r²SCAN predicts that a (11$\bar{2}$0)-oriented surface of rhombohedral Ba$_{2}$RhNi (space group R3m, no. 160) (8.5 Å thick layer) has a vacuum work function of 2.31 eV.
SevenNet-0 (machine-learned potential) gives monoclinic Zr$_{4}$Te$_{3}$Se (space group Pm, no. 6) a VRH shear modulus G of 35.50 GPa, a VRH-averaged elastic modulus E of 94.10 GPa, a frequency of the highest optical mode at Γ in the computed cell of 191.6 1/cm, a Poisson's ratio (Voigt–Reuss–Hill average) of 0.326, a longitudinal sound speed in the polycrystalline material of 4.391 km s⁻¹ and an isotropic aggregate V$_{S}$ of 2.233 km s⁻¹.
r²SCAN gives the (010) surface of In3AlN2As2 (space group Cm) (7.3 Å film) a calculated bandgap of 0.41 eV.
DFT-LDA gives hexagonal Mg$_{6}$MnGa$_{2}$ (space group P$\bar{6}$2m, no. 189) (remark: not the ground state; doubtful: it includes the strain energy of another functional's geometry) a formation energy from the elements of 0.09 eV atom⁻¹.